First-principles data

Task: estimate the HSE result for the (010) facet of SrV2O6 (strontium metavanadate) [C2/m] (thickness t = 3.6 Å).
Answer: E_vac − E_CBM 4.01 eV

Q: What does DFT-LDA give for a (001) film of Mg2Zr2Zn (about 10 Å thick (on the ordered crystal's own axes))?
A: The calculated electronic band gap is 0.00 eV.

Task: estimate the MACE-MPA-0 (machine-learned potential) result for GaO [P41212].
Answer: V/N 16.3 Å³/atom

Q: What does GGA-PBEsol give for Mo2WS5Te [Cm] (remark: doubtful: it includes the strain energy of another functional's geometry)?
A: The heat of formation is -0.82 eV/atom.

Q: What does r²SCAN give for a neutral Ga vacancy in Ti5IrGa2 [I4/mmm] (32-atom cell)?
A: The electronic DOS in a window of about ±0.4 eV centered on the Fermi energy is 0.824 states/eV per atom.

Task: estimate the TASK result for a copper-for-magnesium substitution (site 2 of 2) in Zn5Mg3O8 [Fmm2] (1/6 substitution) (remark: doubtful).
Answer: calculated largest gap near E_F 1.142 eV

Q: What does r²SCAN give for Cu2LaGeSi [I4mm]?
A: The electronic DOS in a window of about ±0.4 eV centered on the Fermi energy is 0.271 states/eV per atom.

Q: What does HSE12 give for Zn4Mg3S5Se2 [R3m]?
A: The calculated largest gap near E_F is 3.315 eV and the calculated ε(lowest unoccupied) − ε(highest occupied) is 3.315 eV.

Task: estimate the SOGGA result for Ru substituting for Co in BaCoGa6 [P4/mmm] (1 in 4).
Answer: electronic DOS in a window of about ±0.4 eV centered on the Fermi energy 0.508 states/eV per atom

Q: What does GGA-PBEsol give for Ta2HfN [P4/nmm]?
A: The heat of formation is -0.90 eV/atom.

Q: What does PET-MAD-S 1.6 (machine-learned potential) give for GaAlPt2Mg [Fmm2]?
A: The heat of formation is -0.84 eV/atom.

Q: What does r²SCAN give for a neutral yttrium vacancy in ScYAsSe [R3m] (calculated in a cell of 52 atoms)?
A: The electronic DOS in a window of about ±0.4 eV centered on the Fermi energy is 0.406 states/eV per atom.